HSE06 on r2SCAN geometries gives an O atom (bonded to 3 Ga; 3.91 Å from the defect) at interstitial H (charge -1; as a hydroxyl; nearest metals Ga at 2.4 Å, In at 2.7 Å, Ga at 2.8 Å, Ga at 3.1 Å and Ga at 3.2 Å) in amorphous ternary oxide containing indium and gallium in a mole ratio of 1 to 2 (remark: such values missed their lab check; a learned potential made the glass; metals trap two of the electrons, and in HSE06 such forms are almost never as stable as charge +1; includes a lasting rearrangement of the glass) a ¹⁷O quadrupole coupling constant (C_Q) of 6.73 MHz.
RPBE//r2SCAN+rVV10 predicts that the etch step (*Ge)2GeCl2 → the surface without it + GeCl2(g) (GeCl2 leaving; once the site has reacted with 1 HCl) on Ge(100)(2×1) with two H atoms per dimer (one on each Ge) (1.28 nm² surface cell) (remark: not checked against measurements) has a ΔE to the adsorbed products, before desorption of 1.11 eV.
harmonic transition-state theory on optB88-vdW//rev-vdW-DF2 gives CH$_3$C(O)CHC(CH$_2$)O(a) → CH$_2$C(O)CHC(CH$_2$)O(a) + H(a) on RuAl(110)-Al/Ru (remark: the same calculation in rev-vdW-DF2 missed its lab check on barriers) a log₁₀ of the forward rate constant k$_f$ (s⁻¹) at 200 °C of 8.6, a log₁₀ of the forward rate constant k$_f$ (s⁻¹) at 300 °C of 9.3, a log₁₀ of the forward rate constant k$_f$ (s⁻¹) at 400 °C of 9.8 and a log10 of the reverse rate coefficient in s⁻¹ per surface site at 300 °C, for unit coverages of the reacting species of 7.8.
r2SCAN+rVV10//rev-vdW-DF2 gives the reaction SiF2CH3* → CH3* + SiF2* on Pt(111) (remark: the same calculation in rev-vdW-DF2 missed its lab check) a barrier height from the adsorbed reactant to the transition state of 0.44 eV.
LAK with a full core hole on r2SCAN geometries gives an O atom (neighbours Ga at 1.96 Å (which has 5 O), In at 2.05 Å (5 O), In at 2.09 Å (6 O)) in a-InGaZnO (In:Ga:Zn = 2:3:1) (sample 2, generated by quenching, no defect introduced, smeared by 1 eV, energy axis anchored to the peak position measured for ZnO) (remark: such values missed their lab check; a learned potential made the glass) an O K-edge absorption threshold (taken at a cross-section of 0.25 Mb) of 531.37 eV, an O K-edge absorption centroid position in the 528–548 eV window of 538.59 eV, a X-ray absorption peak energy E$_p$ (O K edge, 1st of 4 peaks) of 532.6 eV, an E$_{peak}$ (O K-edge XAS, 2nd of 4 peaks) of 537.1 eV, an oxygen K-edge NEXAFS peak position (3rd peak out of 4) of 539.8 eV and an energy position of peak 4 of 4 in the O K-edge X-ray absorption near-edge structure of 546.0 eV.
ωB97M-V/C-PCM//B3LYP-D4 gives the oxidation of the silicon model compound SiH(SiH$_3$)$_2$–H at the Si–H bond with HO$_2$⁻ in water (stepwise oxidative pathway, 1 M etchant, 4 added explicit waters) (remark: this method missed its lab check) a ΔG$_{RC}$ relative to isolated reactants (T = 25 °C) of 23.9 kJ/mol, a relative Gibbs energy of TS1 (Si-O formation, 25 °C, separated reactants taken as zero) of 26.2 kJ/mol, a ΔG(INT) vs. separated reactants (adduct, 25 °C) of 15.4 kJ/mol, a ΔG‡ of TS2 measured from the separated reactants at 25 °C (H–O formation with Si–H and O–O scission) of 76.6 kJ/mol and a Gibbs free energy change from the separated reactants to the product complex at 25 °C of -413.1 kJ/mol.
rev-vdW-DF2 gives breakdown of SiHN(CH$_3$)$_2$ already adsorbed on Si/Ti-terminated Ti$_5$Si$_3$(0001) into N(CH$_3$)$_2$* and SiH* (remark: the program warned about an electronic state) a N-Si bond length in the transition state (breaking bond) of 3.58 Å, a modulus of the imaginary harmonic frequency of the transition structure on a rigid slab of 103 1/cm, a Q$_{ads}$^TS (Bader, net) of -1.22 e and an E$_{ZPE}$(TS) − E$_{ZPE}$(IS) of -0.07 eV.
optB88-vdW//rev-vdW-DF2 gives adsorbed F atom on CoSi$_2$(110) with mixed Co–Si termination (remark: the same calculation in rev-vdW-DF2 missed its lab check) an E$_{ads}$ (negative if bound) of -5.07 eV and a formation energy relative to HF(g) and H$_2$(g) of -1.28 eV.
HSE06 gives Pd on Al's site in zinc-blende AlP (F-43m) a PL band width W(300 K) for electron capture by the 0 state of 0.26 eV.
ωB97M-V/C-PCM//B3LYP-D4 predicts that the aqueous oxidation of the Si-Si bond of Si(OH)3-SiH2CH3 (a cluster model of carbon-doped silicon) by HO2⁻ (stepwise oxidative pathway, 1 M etchant, 3 added explicit waters) (remark: this method missed its lab check) has a Gibbs free energy of activation ΔG‡ at 25 °C for the greatest climb from the reactants or any previously reached minimum of 37.4 kJ/mol and a log10 of the reaction rate per bond in 1/s from the Eyring equation at 25 °C with 1 M etchant of 6.2.
r2SCAN predicts that a Zn atom (with a share of the trapped electrons; neighbours O at 2.03, 2.08 and 2.09 Å; nearest metal Ga at 2.50 Å; 1.66 Å from the defect) at an O vacancy holding one H (charge -1; as H on metal; the missing O was bonded to 2 Ga and 1 Zn; nearest metals Zn at 1.7 Å, Ga at 1.7 Å, Ga at 2.1 Å, Zn at 3.4 Å and Ga at 3.5 Å) in amorphous ternary oxide containing gallium and zinc in a mole ratio of 1 to 1 (remark: a learned potential made the glass; metals trap two of the electrons) has a defect-induced increase in the s-electron population of the atom's sphere of 0.05.
rev-vdW-DF2 gives the band of the rock of CH3 bonded to Si (mixed with the antisymmetric Si-C stretch of CH3 bonded to Si; the 3rd highest in wavenumber of 3 such; one mode per cell) at the reacting site after the step SiMe3(NMe2) → SiMe3* + NMe2* on MgO(100) (bare) (cell area 1.4 nm²) (remark: not checked against measurements; the product may have lower forms) an infrared intensity I$_⊥$ (per cell, field perpendicular to the surface plane) of 0.0 km/mol.
HSE06 predicts that Au on Si's site next to Te on Si's site in diamond cubic Si (Fd-3m) (charge +1, spin 1, about C3v symmetry, nucleus: Te with 3 Si at 2.57 Å and 1 Au at 2.74 Å, part of the defect, 2.74 Å from the atom with the most spin) (remark: the ground state is unsure; the isotropic part lacks core polarization; in a test radical the isotropic part was over 25% off the all-electron value) has a ¹²⁵Te principal hyperfine coupling of smallest magnitude of 69.7 MHz, a tellurium-125 hyperfine principal value, middle by magnitude of 69.7 MHz and a tellurium-125 hyperfine principal value, largest by magnitude of 82.5 MHz.
r2SCAN predicts that an O atom (bonded to 1 In and 2 Ga; 2.91 Å from the defect) at an O vacancy (charge 0; the missing O was bonded to 2 In and 2 Ga; nearest metals Ga at 1.6 Å, In at 2.1 Å, Ga at 2.2 Å, In at 2.4 Å and Ga at 3.4 Å) in amorphous ternary oxide containing indium and gallium in a mole ratio of 2 to 1 (remark: not checked against measurements; a learned potential made the glass; the structure isn't a minimum in HSE06; with the core hole its sign may differ) has an O 1s binding energy shift without final-state effects, relative to the O average in the defect-free film of -0.31 eV and an initial-state ΔBE(O 1s) vs. the same atom without the defect of -0.03 eV.
LAK on r2SCAN geometries gives a Ga atom (bonded to 4 O; to 5 O without the defect; 2.51 Å from the defect) at an O vacancy holding one H (charge -1; as H on metal; the missing O was bonded to 2 In, 1 Ga and 1 Zn; nearest metals Zn at 1.9 Å, In at 2.3 Å, In at 2.3 Å, Ga at 2.5 Å and In at 3.4 Å) in a-InGaZnO (In:Ga:Zn = 1:2:1) (remark: such values missed their lab check; a learned potential made the glass; it may ionize in a larger cell; metals trap two of the electrons, and in HSE06 such forms are almost never as stable as charge +1) a nuclear quadrupole coupling constant C_Q of ⁷¹Ga of 10.7 MHz.
PBEsol on HSE06 geometries predicts that Pt$_{Zn}$ in zinc oxide ZnO (charge -1, spin 1/2, about Cs symmetry, nucleus: Pt with 3 O at 2.04 to 2.29 Å and 2 Zn at 2.67 to 2.68 Å, part of the defect and with the most spin) (remark: transition-metal guests' couplings missed their lab check; much of the isotropic part may be the PAW potential's error; the orbital term is left out, and may be large) has an average of the three principal values of the ¹⁹⁵Pt hyperfine tensor of 3582 MHz.